Simulation summary

- BaAgSi2 [Cmcm]: DFT (r2SCAN) shear modulus 38.8 GPa, Young's modulus of elasticity 95.8 GPa, Poisson's ratio ν 0.24, crystal density 5.36 g/cm3, K 59.5 GPa, AU 0.18
- Sr2YMnO5 [Cmc21]: r2SCAN+U shifted to the HSE06 gap refractive index at 589 nm for light polarized along a 1.97, n (E ∥ b, λ = 589 nm) 2.07, refractive index at 589 nm for light polarized along c 1.97
- Pd3GeSe [Pmc21]: DFT (r2SCAN) bare plasma frequency ωpl 2.69 eV, rms electron group velocity at EF 3.21 ×10⁵ m/s, resistivity–mean free path product (ρλ) 23.2 ×10⁻¹⁶ Ω m², min. plasma freq. 2.11 eV, ωp,max 3.28 eV, ρ0λ along the best axis 15.9 ×10⁻¹⁶ Ω m²
- potassium selenate tellurate (K2(H6TeO6)(SeO4)) [C2/c]: DFT (r2SCAN) bandgap pressure coefficient αP 61.5 meV/GPa, theoretical band-gap deformation potential dE_g/d ln V -1.60 eV, theoretical logarithmic volume derivative of the minimum direct bandgap -2.39 eV, K 26.0 GPa
- NaNpTaO6 [P-31c]: DFT (r2SCAN) absolute local spin moment on Np including SOC 0.93 μ_B, net μ_spin (SOC) 0.93 μB per formula unit
- Li2Cu2TeO6 [C2/m]: DFT (r2SCAN) C11 147 GPa, C12 62.3 GPa, C13 19.9 GPa, C22 305 GPa, C23 27.4 GPa, C33 111 GPa
- NdPtGa [Pnma]: DFT (r2SCAN) volume 20.7 Å^3/atom
- C16H14Cl2Mo2N6O5 [P-1]: r2SCAN+rVV10 N 2p orbital occupancy per atom 3.4, nitrogen 2p band centre (filled states only, valence band top at zero) -4.86 eV, H 1s orbital occupancy per atom 0.7, hydrogen 1s band centre (filled states only, valence band top at zero) -6.10 eV, Cl 3p orbital occupancy per atom 5.5, chlorine 3p band centre (filled states only, valence band top at zero) -1.66 eV
- C16H16O4S [P-1]: r2SCAN+rVV10 ΔE_hull 193 meV per atom, cohesive energy per atom 4.96 eV/atom, crystal density 1.49 g/cm3
- Pd7Pt5 [Cm]: DFT (r2SCAN) bare plasma frequency ωpl 5.41 eV, rms electron group velocity at EF 3.33 ×10⁵ m/s, resistivity–mean free path product (ρλ) 6.84 ×10⁻¹⁶ Ω m², min. plasma freq. 5.09 eV, ωp,max 5.64 eV, ρ0λ along the best axis 6.29 ×10⁻¹⁶ Ω m²
- Ba2PoI2 [P-3m1]: r2SCAN+rVV10 ΔE_hull 58 meV per atom, cohesive energy per atom 3.91 eV/atom, crystal density 5.10 g/cm3, E_form (SOC) -1.895 eV/atom
- CsRb2KV2O7 [C2/m]: r2SCAN shifted to the HSE06 gap direct optical absorption onset E_onset at 1 μm⁻¹ 5.14 eV, theoretical offset of the absorption onset above the band gap 0.08 eV, direct optical absorption onset E_onset at 10 μm⁻¹ 5.28 eV, direct-transition absorption coefficient α(589 nm) 0.00 per μm, ideal PCE at 0.5 μm absorber thickness (direct transitions only) 0.0 %
- Mg2Ag3In [Cmmm]: DFT (r2SCAN) imaginary dielectric function ε2 (interband only) at 0.5 eV 52, imaginary dielectric function ε2 (interband only) at 0.75 eV 22, imaginary dielectric function ε2 (interband only) at 1 eV 18, imaginary dielectric function ε2 (interband only) at 1.25 eV 16, imaginary dielectric function ε2 (interband only) at 1.5 eV 20, imaginary dielectric function ε2 (interband only) at 2 eV 25
- MgMnGa2O6 [R3]: r2SCAN+U net spin moment 0.00 μB/atom
- GdCoB4 [Pbam]: DFT (r2SCAN) volume 9.7 Å^3/atom
- Cr5P3 [I4/mcm]: DFT (r2SCAN) crystal density 6.08 g/cm3
- Cu5Au5Al2 [C2/m]: DFT (r2SCAN) CIE L* 82, a* 11, b* 9, C*ab 14
- VPd5Cu2 [Pbam]: DFT (r2SCAN) ⟨q_Bader⟩(V) 1.26 e, ⟨q_Bader⟩(Pd) -0.33 e, ⟨q_Bader⟩(Cu) 0.19 e
- SrLa2Se3 [Immm]: r2SCAN+rVV10 400–700 nm absorption cross section per volume of a sphere in water in the small-particle limit 18 μm²/μm³, 700–1350 nm absorption cross section per volume of a sphere in water in the small-particle limit 29 μm²/μm³
- Ba12FeSi3S20 [Pm]: r2SCAN+rVV10 energy separation to the next valence band of the same spin 0.03 eV
- C12H12Ho2N2O16 [P-1]: r2SCAN+rVV10 C11 56.9 GPa, C12 35.8 GPa, C13 37.7 GPa, C22 68.1 GPa, C23 34.8 GPa, C33 59.0 GPa
- Ge2Te3 [R-3m]: r2SCAN+rVV10 ⟨V_Bader⟩(Ge) 18.3 Å3, ⟨V_Bader⟩(Te) 33.7 Å3
- Cr2V4Se9 [C2/c]: DFT (r2SCAN) Cr 3d partial density of states at the Fermi level per eV per Cr atom 0.13, V 3d partial density of states at the Fermi level per eV per V atom 0.64, Se 4p partial density of states at the Fermi level per eV per Se atom 0.19
- Mn9Te8 [P1]: r2SCAN+rVV10 Mn 3d orbital occupancy per atom 5.5, manganese 3d band centre (filled states only, valence band top at zero) -3.68 eV, Te 5s orbital occupancy per atom 1.9, tellurium 5s band centre (filled states only, valence band top at zero) -11.89 eV, Te 5p orbital occupancy per atom 4.8, tellurium 5p band centre (filled states only, valence band top at zero) -3.45 eV
- Sc4PdPt5 [C2/m]: DFT (r2SCAN) C46 -1.0 GPa
- HfCu8Au3 [R3m]: DFT (r2SCAN) Hf 5d partial density of states at the Fermi level per eV per Hf atom 0.79, Cu 3d partial density of states at the Fermi level per eV per Cu atom 0.10, Au 5d partial density of states at the Fermi level per eV per Au atom 0.070
- RbPbIF2 [Cmcm]: DFT (r2SCAN) I 5p orbital occupancy per atom 5.6, iodine 5p band centre (filled states only, valence band top at zero) -0.65 eV, F 2p orbital occupancy per atom 5.7, fluorine 2p band centre (filled states only, valence band top at zero) -3.56 eV
- BaSn2VF8 [P-1]: r2SCAN+U density-of-states mass of conduction electrons 0.80 m₀, effective density of states in the conduction band at room temperature 1.8e+19 per cm³, splitting between the lowest CB and the next like-spin CB 1.98 eV, E_CBM(opposite spin) − E_CBM 0.03 eV, hole DOS mass mdh 21 m₀, effective density of states in the valence band at room temperature 2.5e+21 per cm³
- La4SiPS2 [P2/m]: r2SCAN+rVV10 (ρλ)_max (worst transport axis) 30.0 ×10⁻¹⁶ Ω m²
- NbIr4Al3 [P4/mmm]: DFT (r2SCAN) ⟨q_Bader⟩(Nb) 1.31 e, ⟨q_Bader⟩(Ir) -2.04 e, ⟨q_Bader⟩(Al) 2.29 e
- BaNiSi3 [Cmcm]: DFT (r2SCAN) Ba 5d partial density of states at the Fermi level per eV per Ba atom 0.20, Ni 3d partial density of states at the Fermi level per eV per Ni atom 0.46, Si 3p partial density of states at the Fermi level per eV per Si atom 0.31
- ScCr4Al8 [I4/mmm]: DFT (r2SCAN) C11 234 GPa, C12 29.7 GPa, C13 43.6 GPa, C33 183 GPa, C44 85.1 GPa, C66 75.2 GPa